- UTl$_{2}$Li$_{2}$S$_{4}$ (space group C2/m, monoclinic): r2SCAN electron m* (∥ b) 1.6 mₑ, electron effective mass m$_{e}$* at 22° to [101] 2.2 mₑ, electron effective mass m$_{e}$* at 16° to [10$\bar{1}$] 13 mₑ
- C$_{2}$H$_{6}$CdCl$_{2}$N$_{10}$ (space group P2$_{1}$/c, monoclinic): r²SCAN+rVV10 electron effective mass m$_{e}$* at 12° from the (001) normal 3.4 mₑ, effective electron mass at 12° to the a direction 11 mₑ
- IrHgCsF$_{6}$ (space group P312, trigonal): r2SCAN ab-plane effective electron mass 1.2 mₑ, m$_{e}$* along c 1.5 mₑ
- WNaCl$_{6}$ (space group C2/c, monoclinic): r²SCAN+U+rVV10 electron m* (∥ b) 1.6 mₑ, m$_{e}$*[100] 1.7 mₑ
- LiNaS (space group P4/nmm, tetragonal): r2SCAN ab-plane effective electron mass 0.36 mₑ, m$_{e}$* along c 0.32 mₑ
- RbAuPSe2S (space group C2/m): r²SCAN+rVV10 electron m* (∥ b) 0.19 mₑ, m$_{e}$* along c 0.48 mₑ, electron effective mass perpendicular to the bc plane 1.6 mₑ
- CuNpO$_{8}$Te$_{2}$ (space group P$\bar{1}$, triclinic): r²SCAN+rVV10 m$_{e}$* along c 1.8 mₑ, electron effective mass m$_{e}$* at 18° to [1$\bar{1}$0] 14 mₑ
- NdBO$_{3}$ (space group Pnma, orthorhombic): r2SCAN m$_{e}$*[100] 1.1 mₑ, electron m* (∥ b) 2.0 mₑ, m$_{e}$* along c 5.3 mₑ
- ScTbK$_{2}$Te$_{4}$ (space group P2/m, monoclinic): r²SCAN+rVV10 electron m* (∥ b) 0.51 mₑ, effective electron mass at 3° to the a direction 0.65 mₑ, electron effective mass m$_{e}$* at 3° from the (001) normal 1.1 mₑ
- NpRb$_{3}$S$_{4}$ (space group P2/c, monoclinic): r²SCAN+rVV10 m$_{e}$* along c 1.8 mₑ, electron m* (∥ b) 8.7 mₑ
- Mn$_{3}$B$_{7}$O$_{13}$F (space group R3c, rhombohedral): r²SCAN+U ab-plane effective electron mass 0.91 mₑ, m$_{e}$* along c 0.93 mₑ
- Tl3Sc2SbS6 (space group C2/m): r2SCAN electron m* (∥ b) 0.27 mₑ, effective electron mass at 6° to the a direction 0.30 mₑ, electron effective mass m$_{e}$* at 6° from the (001) normal 0.32 mₑ
- HfCs$_{2}$F$_{6}$ (space group P$\bar{3}$m1, trigonal): r2SCAN ab-plane effective electron mass 0.99 mₑ, m$_{e}$* along c 0.85 mₑ
- VCu$_{2}$AgSe$_{4}$ (space group P$\bar{4}$2m, tetragonal): r2SCAN ab-plane effective electron mass 2.2 mₑ, m$_{e}$* along c 7.9 mₑ
- C7H7NO6Sr (space group P-1): r²SCAN+rVV10 electron effective mass at 14° from the c axis 4.2 mₑ, electron effective mass m$_{e}$* (14° off the b-axis) 6.0 mₑ, electron effective mass at 10° from the normal to the bc plane 12 mₑ
- MgV4O4(PO4)4 (space group P-1): r²SCAN+U electron effective mass at 24° from the normal to the bc plane 3.0 mₑ, electron effective mass m$_{e}$* (15° off the b-axis) 8.3 mₑ, electron effective mass m$_{e}$* at 15° from the (001) normal 38 mₑ
- C$_{14}$H$_{10}$CuN$_{2}$O$_{8}$ (space group P$\bar{1}$, triclinic): r²SCAN+rVV10 m$_{e}$*[100] 2.5 mₑ
- CeO$_{2}$H$_{2}$Cl (space group P2$_{1}$/m, monoclinic): r²SCAN+U electron m* (∥ b) 38 mₑ
- ZrAg$_{2}$Fr$_{2}$Te$_{4}$ (space group C222, orthorhombic): r²SCAN+rVV10 m$_{e}$*[100] 0.47 mₑ, m$_{e}$* along c 0.72 mₑ, electron m* (∥ b) 0.96 mₑ
- Sn$_{2}$TlBr$_{5}$ (space group I4/mcm, tetragonal): r²SCAN+rVV10 ab-plane effective electron mass 0.31 mₑ
- 6H-Ru$_{2}$InBa$_{3}$O$_{9}$: r2SCAN ab-plane effective electron mass 12 mₑ
- RbLiMgS2 (space group I-4m2): r2SCAN ab-plane effective electron mass 0.30 mₑ, m$_{e}$* along c 0.35 mₑ
- PdCuLi$_{2}$F$_{6}$ (space group P1, triclinic): r2SCAN m$_{e}$* along c 3.2 mₑ, m$_{e}$*[100] 14 mₑ
- CoNiP$_{2}$S$_{6}$ (space group C2, monoclinic): r²SCAN+rVV10 electron effective mass m$_{e}$* at 12° from the (001) normal 8.8 mₑ, effective electron mass at 12° to the a direction 26 mₑ, electron m* (∥ b) 38 mₑ
- N$_{2}$H$_{8}$S$_{2}$O$_{5}$ (space group Pnma, orthorhombic): r²SCAN+rVV10 electron m* (∥ b) 2.6 mₑ, m$_{e}$*[100] 3.3 mₑ, m$_{e}$* along c 13 mₑ
- GeTe (space group Pmmn): r²SCAN+rVV10 electron m* (∥ b) 0.039 mₑ, m$_{e}$*[100] 0.12 mₑ, m$_{e}$* along c 0.48 mₑ
- PbCs$_{2}$Br$_{3}$Cl (space group Immm, orthorhombic): r²SCAN+rVV10 electron m* (∥ b) 0.10 mₑ, m$_{e}$*[100] 0.88 mₑ, m$_{e}$* along c 46 mₑ
- Np$_{3}$PbK$_{2}$S$_{8}$ (space group R3m, rhombohedral): r²SCAN+rVV10 ab-plane effective electron mass 20 mₑ, m$_{e}$* along c 12 mₑ
- Bi2(AsO5)(OH) (space group Cm): r2SCAN electron m* (∥ b) 0.34 mₑ, effective electron mass at 4° to the a direction 0.35 mₑ, electron effective mass m$_{e}$* at 4° from the (001) normal 0.45 mₑ
- VTa$_{2}$Ra$_{3}$O$_{9}$ (space group P$\bar{3}$m1, trigonal): r²SCAN+U ab-plane effective electron mass 1.1 mₑ, m$_{e}$* along c 2.8 mₑ
- C$_{18}$H$_{14}$N$_{4}$O$_{2}$ (space group P$\bar{1}$, triclinic): r²SCAN+rVV10 electron effective mass m$_{e}$* at 5° to [01$\bar{1}$] 0.62 mₑ, electron effective mass at 2° from the normal to the bc plane 2.3 mₑ, electron effective mass m$_{e}$* at 21° to [011] 5.1 mₑ
- ReCuF$_{6}$ (space group P$\bar{1}$, triclinic): r2SCAN electron effective mass m$_{e}$* at 17° to [10$\bar{1}$] 2.2 mₑ, electron effective mass m$_{e}$* at 22° to [101] 5.6 mₑ